[harmonic transition-state theory on RPBE//rev-vdW-DF2] C2H4(ads) → CH2CH(ads) + H(ads) on the Ir(100) surface: log10(k_f/s⁻¹) at 200 °C = 9.2, log10(k_f/s⁻¹) at 300 °C = 9.8, log10(k_f/s⁻¹) at 400 °C = 10.2, log10(k_rev/s⁻¹) at 300 °C, per site at unit coverages = 6.6, log10 γ at 300 °C, γ = reaction probability per gas-surface collision = -0.1
[harmonic transition-state theory on RPBE//rev-vdW-DF2] reaction Rh(hfac)(CO)2* → Rh(CO)2* + hfac* on Rh(111) precovered with 7.6 O per nm², 1.57 nm² cell, hfac: hexafluoroacetylacetonate (remark: the layer rearranges into a higher form than its reference, and a lower one may exist; the layer has a lower arrangement that the search missed; the barrier may be too high, as the path starts above the reactants' lowest state; the search may have missed a lower arrangement of the layer; may be too fast, as any rise to the separated fragments isn't counted; the reactant is unbound in this method, so this means little): log10(k_f/s⁻¹) at 200 °C = -18.7, log10(k_f/s⁻¹) at 300 °C = -13.1, log10(k_f/s⁻¹) at 400 °C = -9.2
[harmonic transition-state theory on r2SCAN+rVV10//rev-vdW-DF2] the reaction Pt(CH3)2(CO)2* → Pt(CH3)2(CO)* + CO* on Si-terminated PtSi(011) (axes b < a < c) precovered with 2.5 H per nm², 1.58 nm² cell (remark: the same calculation in rev-vdW-DF2 missed its lab check on clean surfaces' barriers; it may split as it lands; only an estimate, as no saddle converged; may be too fast, as any rise to the separated fragments isn't counted): log10(k_f/s⁻¹) at 200 °C = 9.8, log10(k_f/s⁻¹) at 300 °C = 10.3, log10(k_f/s⁻¹) at 400 °C = 10.7
[harmonic transition-state theory on rev-vdW-DF2] SiH3N(CH3)2* → SiH2N(CH3)2* + H* step on Si-terminated t-MoSi2(112) at a C6H6 precoverage of 1.8 nm⁻², slab cell with a surface area of 1.65 nm² (remark: this method missed its lab check on clean surfaces' barriers; an adsorbed state may be short-lived; the barrier may be too high, as the path starts above the reactants' lowest state; may be too fast, as any rise to the separated fragments isn't counted): log10(k_f/s⁻¹) at 200 °C = 7.3, log10(k_f/s⁻¹) at 300 °C = 8.4, log10(k_f/s⁻¹) at 400 °C = 9.2
[harmonic transition-state theory on RPBE//rev-vdW-DF2] Ta(CH3)(NH2)Cl2* decomposition to Ta(CH3)Cl2* and NH2* over the N-terminated (10-11) facet of epsilon-TaN: log10(k_f/s⁻¹) at 200 °C = 6.9, log10(k_f/s⁻¹) at 300 °C = 8.1, log10(k_f/s⁻¹) at 400 °C = 9.0, log10(k_rev/s⁻¹) at 300 °C, per site at unit coverages = 0.8
[harmonic transition-state theory on optB88-vdW//rev-vdW-DF2] reaction MoCp(NO)* → Mo(Cp)* + NO* on Mo(111) (remark: the same calculation in rev-vdW-DF2 missed its lab check on barriers; only an estimate, as no saddle converged): log10(k_f/s⁻¹) at 200 °C = 9.3, log10(k_f/s⁻¹) at 300 °C = 9.8, log10(k_f/s⁻¹) at 400 °C = 10.1
[harmonic transition-state theory on RPBE//rev-vdW-DF2] reaction Ni(tmeda)Cl2* → Ni(tmeda)Cl* + Cl* on Al-terminated NiAl(100), tmeda: tetramethylethylenediamine (remark: may be bound too weakly, as this method favours another spin; it probably has a faster way to split): log10(k_f/s⁻¹) at 200 °C = 11.8, log10(k_f/s⁻¹) at 300 °C = 11.9, log10(k_f/s⁻¹) at 400 °C = 12.0, log10(k_rev/s⁻¹) at 300 °C, per site at unit coverages = 8.3, log10 γ at 300 °C, γ = reaction probability per gas-surface collision = 0.0
[harmonic transition-state theory on rev-vdW-DF2] bond-breaking step Si(CH3)3* → Si(CH3)2* + CH3* on the Al/Cu-terminated (101) slab of θ-CuAl2 (remark: this method missed its lab check on barriers): log10(k_f/s⁻¹) at 200 °C = 5.4, log10(k_f/s⁻¹) at 300 °C = 6.7, log10(k_f/s⁻¹) at 400 °C = 7.6, log10(k_rev/s⁻¹) at 300 °C, per site at unit coverages = 7.9
[harmonic transition-state theory on optB88-vdW//rev-vdW-DF2] dissociation of adsorbed Si2Cl6 into adsorbed SiCl2SiCl3 and Cl on PF3-precovered Ni/Si-terminated NiSi(111) (2.6 PF3/nm²), slab cell with a surface area of 1.16 nm² (remark: the same calculation in rev-vdW-DF2 missed its lab check on clean surfaces' barriers; the saddle is mainly another motion than the bond's breaking; may be too fast, as any rise to the separated fragments isn't counted): log10(k_f/s⁻¹) at 200 °C = 5.5, log10(k_f/s⁻¹) at 300 °C = 6.6, log10(k_f/s⁻¹) at 400 °C = 7.4, log10 γ (reaction probability per gas-phase collision with the surface, no blocking by the layer, 300 °C) = -4.9
[harmonic transition-state theory on optB88-vdW//rev-vdW-DF2] the reaction Pt(acac)2* + H* → Pt(acac)* + Hacac* on Pt(111), Hacac: acetylacetone (enol), acac: acetylacetonate (remark: the same calculation in rev-vdW-DF2 missed its lab check on barriers; the saddle is only one stage's, and another may be higher; DFT didn't follow the whole path): log₁₀(k_1/s⁻¹), forward step, per site with θ = 1 for each adsorbed reactant, T = 200 °C = -2.1, log₁₀(k_1/s⁻¹), forward step, per site with θ = 1 for each adsorbed reactant, T = 300 °C = 0.4, log₁₀(k_1/s⁻¹), forward step, per site with θ = 1 for each adsorbed reactant, T = 400 °C = 2.2, log10(k_rev/s⁻¹) at 300 °C, per site at unit coverages = 2.3
[harmonic transition-state theory on RPBE//rev-vdW-DF2] the reaction RuF4* → RuF3* + F* on Al-terminated RuAl(100) precovered with 7.4 C per nm², 1.07 nm² cell (remark: the surface itself rearranges; the layer rearranges into a lower form than its reference; the layer has a lower arrangement that the search missed; counts from the reactant's rearranged layer; the search may have missed a lower arrangement of the layer; further bonds break past the saddle): log10(k_f/s⁻¹) at 200 °C = 10.4, log10(k_f/s⁻¹) at 300 °C = 10.9, log10(k_f/s⁻¹) at 400 °C = 11.3
[harmonic transition-state theory on r2SCAN+rVV10//rev-vdW-DF2] C-H bond scission in adsorbed CH to give C* + H* on Si/Ti-terminated Ti5Si3(0001) (remark: the same calculation in rev-vdW-DF2 missed its lab check on barriers; run without spin, with rev-vdW-DF2's change with spin added; the program warned about an electronic state): log10(k_f/s⁻¹) at 200 °C = 3.7, log10(k_f/s⁻¹) at 300 °C = 5.3, log10(k_f/s⁻¹) at 400 °C = 6.4
[harmonic transition-state theory on r2SCAN+rVV10//rev-vdW-DF2] surface dissociation step CHCNH2* + * → CHCNH* + H* on Co/Si-terminated CoSi2(110) (remark: the same calculation in rev-vdW-DF2 missed its lab check on barriers): log10(k_f/s⁻¹) at 200 °C = -1.9, log10(k_f/s⁻¹) at 300 °C = 0.6, log10(k_f/s⁻¹) at 400 °C = 2.4, log10(k_rev/s⁻¹) at 300 °C, per site at unit coverages = 3.0, log10 γ at 300 °C, γ = reaction probability per gas-surface collision = 0.0
[harmonic transition-state theory on r2SCAN+rVV10//rev-vdW-DF2] reaction Cu(hfac)(vtms)* + O* → Cu(vtms)* + CF3C(O)2CHC(CF3)O* on Cu(111), hfac: hexafluoroacetylacetonate, vtms: vinyltrimethylsilane, SiC5H12 (remark: the same calculation in rev-vdW-DF2 missed its lab check on barriers; only an estimate, as no saddle converged): log₁₀(k_1/s⁻¹), forward step, per site with θ = 1 for each adsorbed reactant, T = 200 °C = 5.5, log₁₀(k_1/s⁻¹), forward step, per site with θ = 1 for each adsorbed reactant, T = 300 °C = 6.6, log₁₀(k_1/s⁻¹), forward step, per site with θ = 1 for each adsorbed reactant, T = 400 °C = 7.4, log10(k_rev/s⁻¹) at 300 °C, per site at unit coverages = 6.9
[harmonic transition-state theory on optB88-vdW//rev-vdW-DF2] reaction Ni(tmeda)Cl2* + Al(C2H5)2* → Ni(tmeda)Cl* + Al(C2H5)2Cl* on Al-terminated Ni2Al3(10-11), tmeda: tetramethylethylenediamine (remark: the same calculation in rev-vdW-DF2 missed its lab check on barriers): log₁₀(k_1/s⁻¹), forward step, per site with θ = 1 for each adsorbed reactant, T = 200 °C = 5.1, log₁₀(k_1/s⁻¹), forward step, per site with θ = 1 for each adsorbed reactant, T = 300 °C = 6.3, log₁₀(k_1/s⁻¹), forward step, per site with θ = 1 for each adsorbed reactant, T = 400 °C = 7.1, log10(k_rev/s⁻¹) at 300 °C, per site at unit coverages = 1.1
[harmonic transition-state theory on rev-vdW-DF2] reaction SiN(CH2CH(CH3)(O))(CH3)2* → dmap* + Si* on Ni(111), dmap: 1-dimethylamino-2-propoxide (remark: this method missed its lab check on barriers): log10(k_f/s⁻¹) at 200 °C = 10.6, log10(k_f/s⁻¹) at 300 °C = 11.1, log10(k_f/s⁻¹) at 400 °C = 11.4, log10(k_rev/s⁻¹) at 300 °C, per site at unit coverages = 8.1